DFT results

Compound, Symmetry, Case, measured, Method, Theoretical E_gap [eV]
CuTeBr, No. 70, "nanosheet, layer count 2", "bulk CuTeBr (I41/amd): optical gap = 1.4 eV (single crystal, 298 K, spectral reflectance)", rSCAN, 1.06